{"formula": "ScPd4As2", "sg": "P42/mnm", "xc": "rMS-RPBEl", "remark": "doubtful: it includes the strain energy of another functional's geometry", "formation enthalpy [eV per atom]": -0.69}
{"formula": "monoclinic La₂YGa₃N₆", "sg": "No. 5", "xc": "vdW-DF", "remark": "doubtful: it includes the strain energy of another functional's geometry", "formation enthalpy [eV per atom]": -1.07}
{"formula": "Cs2H2SSe", "sg": "P-1", "xc": "PBEsol", "formation enthalpy [eV per atom]": -0.76}
{"formula": "Hf4TiW", "sg": "Amm2", "xc": "r2SCAN+SOC", "formation enthalpy [eV per atom]": 0.12}